Q: What does PBE give for orthorhombic ordered Si1.5Ge0.5C (Imm2) (-3% biaxial strain in the (001) plane) (remark: doubtful)?
A: The ΔE vs. the undeformed cell is 16.94 meV/atom.

Q: What does MACE-MPA-0 (machine-learned potential) give for tetragonal TiNbO4 (I-4m2) (+2.4% biaxial strain in the (001) plane, other dimensions held)?
A: The ΔE vs. the undeformed cell is 15.46 meV/atom and the mean in-plane stress σ∥ (positive = tensile) is 7.596 GPa.

Task: estimate the CHGNet 0.3.0 (machine-learned potential) result for Ba2ZrTiO6 (Fm-3m) (-1% uniaxial strain along [111]).
Answer: ΔE vs. the undeformed cell 0.818 meV/atom and uniaxial tensile stress (negative in compression) -1.839 GPa

Task: estimate the PET-OMat-S (machine-learned potential) result for GaIn3O6 (Pm) (+1% uniaxial strain along [100]).
Answer: ΔE vs. the undeformed cell 0.615 meV/atom and uniaxial tensile stress (negative in compression) 1.525 GPa

Task: estimate the PBEsol result for rhombohedral ordered NaCl0.8Br0.2 (R-3m) (-2.25% biaxial strain in the (0001) plane, other dimensions held).
Answer: ΔE vs. the undeformed cell 5.745 meV/atom and mean in-plane stress σ∥ (positive = tensile) -1.493 GPa

Q: What does PET-OMAD-S (machine-learned potential) give for orthorhombic Nb3CN2 (Pmmn) (-1% biaxial strain in the (001) plane)?
A: The ΔE vs. the undeformed cell is 3.495 meV/atom and the mean in-plane stress σ∥ (positive = tensile) is -5.230 GPa.

Task: estimate the PBE result for trigonal In2GaN2As (P3m1) (-1% uniaxial strain along [0001]).
Answer: ΔE vs. the undeformed cell 0.839 meV/atom and uniaxial tensile stress (negative in compression) -1.380 GPa

Task: estimate the r²SCAN+rVV10 result for hexagonal ordered W0.5Mo0.5Se2 (P-6m2) (+2.4% biaxial strain in the (0001) plane).
Answer: ΔE vs. the undeformed cell 16.90 meV/atom and mean in-plane stress σ∥ (positive = tensile) 5.231 GPa

Q: What does EAM (force field) give for TaW6 (I4/mmm) (-1.5% biaxial strain in the (001) plane)?
A: The ΔE vs. the undeformed cell is 11.37 meV/atom and the mean in-plane stress σ∥ (positive = tensile) is -7.558 GPa.

Task: estimate the PBE result for trigonal titania (TiO2) (P3_221) (-0.8% biaxial strain in the (0001) plane).
Answer: ΔE vs. the undeformed cell 0.640 meV/atom and mean in-plane stress σ∥ (positive = tensile) -0.538 GPa

Q: What does MACE-MPA-0 (machine-learned potential) give for MnSbSe2I (C2/m) (+1.5% biaxial strain in the (001) plane)?
A: The ΔE vs. the undeformed cell is 2.003 meV/atom and the mean in-plane stress σ∥ (positive = tensile) is 0.742 GPa.

Task: estimate the PET-OMat-S (machine-learned potential) result for Föppl-structure lithium peroxide (+1.6% uniaxial strain along [11-20]).
Answer: ΔE vs. the undeformed cell 0.866 meV/atom and uniaxial tensile stress (negative in compression) 2.161 GPa

Q: What does rigid-ion Morse (force field) give for rutile germanium oxide (+1% biaxial strain in the (100) plane)?
A: The ΔE vs. the undeformed cell is 3.056 meV/atom and the mean in-plane stress σ∥ (positive = tensile) is 5.159 GPa.

Task: estimate the SCAN result for orthorhombic KBiHf2O6 (Pmm2) (-1.5% uniaxial strain along [010]).
Answer: ΔE vs. the undeformed cell 2.247 meV/atom and uniaxial tensile stress (negative in compression) -3.288 GPa

Task: estimate the r2SCAN result for orthorhombic GaAlAsBi (I2_12_12_1) (-1% biaxial strain in the (001) plane).
Answer: ΔE vs. the undeformed cell 1.606 meV/atom and mean in-plane stress σ∥ (positive = tensile) -0.932 GPa

Q: What does PET-OMAD-S (machine-learned potential) give for SnGe3 (P-3m1) (+3% biaxial strain in the (0001) plane)?
A: The ΔE vs. the undeformed cell is 15.20 meV/atom and the mean in-plane stress σ∥ (positive = tensile) is 3.001 GPa.

Task: estimate the rev-vdW-DF2 result for trigonal Sc2Ge2Te5 (P-3m1) (+1.6% biaxial strain in the (0001) plane).
Answer: ΔE vs. the undeformed cell 3.532 meV/atom and mean in-plane stress σ∥ (positive = tensile) 1.251 GPa

Task: estimate the rigid-ion Morse (force field) result for alpha-lithium metaaluminate (-0.5% biaxial strain in the (11-20) plane).
Answer: ΔE vs. the undeformed cell 0.464 meV/atom and mean in-plane stress σ∥ (positive = tensile) -1.887 GPa

Q: What does LDA give for HfSSe (P3m1) (+4.5% shear strain between [1-100] and [11-20])?
A: The ΔE vs. the undeformed cell is 7.950 meV/atom and the shear stress τ is 2.574 GPa.

Q: What does PBE+D3(BJ) give for trigonal ordered MoS1.25Se0.75 (P3m1) (+1.2% biaxial strain in the (0001) plane)?
A: The ΔE vs. the undeformed cell is 3.870 meV/atom and the mean in-plane stress σ∥ (positive = tensile) is 2.971 GPa.

Task: estimate the PBE result for KHAs2O6 (P21/c) (+1.2% biaxial strain in the (100) plane).
Answer: ΔE vs. the undeformed cell 0.776 meV/atom and mean in-plane stress σ∥ (positive = tensile) 0.890 GPa

Q: What does PBE give for lithium niobite (LiNbO2) (+1% biaxial strain in the (0001) plane, other dimensions held)?
A: The ΔE vs. the undeformed cell is 2.804 meV/atom and the mean in-plane stress σ∥ (positive = tensile) is 5.062 GPa.

Task: estimate the LDA result for HfGe2SiO8 (Pm) (-1.6% biaxial strain in the (001) plane) (remark: doubtful: it includes the strain energy of another functional's geometry).
Answer: ΔE vs. the undeformed cell 3.984 meV/atom

Q: What does MACE-MPA-0 (machine-learned potential) give for monoclinic ordered AlP0.75As0.25 (Cm) (+3.6% biaxial strain in the (001) plane, other dimensions held)?
A: The ΔE vs. the undeformed cell is 34.83 meV/atom and the mean in-plane stress σ∥ (positive = tensile) is 6.760 GPa.

Task: estimate the MACE-MPA-0 (machine-learned potential) result for monoclinic Ga4Al4N5P3 (Pm) (-1.5% uniaxial strain along [001]).
Answer: ΔE vs. the undeformed cell 1.586 meV/atom and uniaxial tensile stress (negative in compression) -2.396 GPa

Q: What does MACE-MPA-0 (machine-learned potential) give for orthorhombic NiAg2Al5 (Pmm2) (+2.4% biaxial strain in the (001) plane, other dimensions held)?
A: The ΔE vs. the undeformed cell is 9.988 meV/atom and the mean in-plane stress σ∥ (positive = tensile) is 4.004 GPa.

Task: estimate the SevenNet-l3i5+D3(BJ) (machine-learned potential) result for monoclinic ordered K0.8Na0.2Cl (C2/m) (+2% biaxial strain in the (001) plane, other dimensions held).
Answer: ΔE vs. the undeformed cell 3.255 meV/atom and mean in-plane stress σ∥ (positive = tensile) 0.853 GPa

Task: estimate the MACE-MPA-0 (machine-learned potential) result for monoclinic FeNiB2 (P2_1/m) (+1.5% uniaxial strain along [100]).
Answer: ΔE vs. the undeformed cell 1.676 meV/atom and uniaxial tensile stress (negative in compression) 4.395 GPa

Task: estimate the EAM (force field) result for hexagonal Mg7Ti (P-6m2) (+1.5% biaxial strain in the (0001) plane).
Answer: ΔE vs. the undeformed cell 2.790 meV/atom and mean in-plane stress σ∥ (positive = tensile) 1.310 GPa

Task: estimate the Stillinger-Weber (force field) result for orthorhombic Cd3SSeTe (Imm2) (+1% biaxial strain in the (001) plane).
Answer: ΔE vs. the undeformed cell 1.404 meV/atom and mean in-plane stress σ∥ (positive = tensile) 0.777 GPa

Q: What does LDA give for alpha-tin(II) diphosphate (-0.5% biaxial strain in the (001) plane)?
A: The ΔE vs. the undeformed cell is 0.218 meV/atom and the mean in-plane stress σ∥ (positive = tensile) is -0.493 GPa.

Task: estimate the bond-order (force field) result for Cd2SeTe (R3m) (-3.6% biaxial strain in the (0001) plane, other dimensions held).
Answer: ΔE vs. the undeformed cell 24.98 meV/atom and mean in-plane stress σ∥ (positive = tensile) -4.041 GPa